First-principles data

| crystal | symmetry | case | expt. | theory | remark | result |
|---|---|---|---|---|---|---|
| CaAu6Ge2 | P4/mmm, no. 123 | - | - | r²SCAN+SOC | - | N(E) within ~0.4 eV of EF 0.299 states/eV per atom |
| Pt2Ag3 | - | (110) film, ~9 Å thick ({210} of the parent cubic lattice), outermost Ag replaced by Au | - | DFT-PBEsol | - | average nearest-neighbor distance ⟨dNN⟩ 2.697 Å; geometric thickness (center to center of the outermost atoms) 7.707 Å; dNN between a substituted site and the rest of the film 2.703 Å |
| CsAlTe2 | I4/mcm | (100) surface, 13.5 Å film | - | DFT-HSE06 | - | calculated band-gap energy 3.0 eV |
| ordered Rb0.5K1.5CuAs | Pm, no. 6 | neutral vacant Rb site, calculated in a cell of 32 atoms | - | DFT-HSE06 | doubtful | total magnetization of the cell 1 Bohr magnetons |
| In5PAs4 | I4/mmm | (001) surface, 14.0 Å film | - | DFT-r2SCAN | - | surface energy γ 0.4 J m-2 |
| Hf2SeTe3 | Pm | sheet, 1 layer | - | HSE06+D3(BJ) | doubtful | CBM depth below vacuum 4.6 eV |
| alpha-Ga2O3 | R-3c, no. 167 | (0001)-oriented surface, 9.0 Å slab | bulk Ga2O3 (α (corundum), R-3c): smallest direct gap 5.3 eV | DFT (LDA) | - | calculated direct gap Eg,dir 2.926 eV |
| Co2Pt2NiAl | - | (110) film, thickness t ≈ 8 Å | - | PBEsol+DMFT | - | highest long-lived on-site d-electron moment in the paramagnetic (PM) phase 1.791 Bohr magnetons; largest instantaneous d-electron local moment 1.975 Bohr magnetons |